Computed values

| crystal | symmetry | system | functional | result |
|---|---|---|---|---|
| rhombohedral ordered Al2CSe0.5S0.5 | R3m, No. 160 | - | DFT-r2SCAN | magnetic moment 0.00 μ_B/atom |
| monoclinic BaMnSe3 | C2/c, No. 15 | - | r2SCAN+rVV10 | volume 25.1 Å³ per atom |
| monoclinic Na2Mg3F8 | C2/m, No. 12 | - | DFT-r2SCAN | magnetic moment 0.00 μ_B/atom |
| tetragonal CaAg2Cd9 | I41/amd, No. 141 | (001) surface plane | DFT-r2SCAN | specific surface energy 0.77 J/m^2 |
| hexagonal La5Ir19P12 | P-62m, No. 189 | - | DFT-r2SCAN | ΔHf -0.85 eV atom⁻¹ |
| cubic FeCo7 | Fm-3m, No. 225 | - | DFT-r2SCAN | magnetic moment 1.94 μ_B/atom |
| FeCo10B3 | Fm-3m | - | DFT-r2SCAN | K0 225 GPa |
| KSrCl3 | R-3 | - | r2SCAN+rVV10 | ρ_calc 2.35 g/cm³; E_compound − E_competing phases 56 meV/atom; cohesive energy Ec 3.99 eV atom⁻¹ |